First-principles data

With r²SCAN+rVV10, we obtain for a surface Ta atom (bonded to 10 Ta, and to Si of the adsorbate; level with the adsorbate-free surface's top heavy atom) beside the adsorbed product of the step SiHMe3 → SiMe3* + H* on bare Ta(110) surface (areal coverage of 0.81 per square nanometer) (remark: the product may have lower forms) a length of the shortest tantalum–tantalum bond of 2.78 Å, a longest Ta-Ta bond distance of 3.30 Å and a distance from surface Ta to the bonded Si atom of the adsorbate of 2.75 Å.